Calculated properties

- GeO8SiSn2 in Cmm2, No. 35, neutral vacancy on the Sn sublattice (site 1 of 2), 24-atom cell, from the pure elements: SevenNet-0 (machine-learned potential) defect formation energy 10.2 eV